Compound	System	observed	Method	Electron affinity [eV]
theta-Al2O3	(100) slab, 17.4 Å thick	Al2O3 (amorphous): electron affinity 3 eV	PBEsol	2.67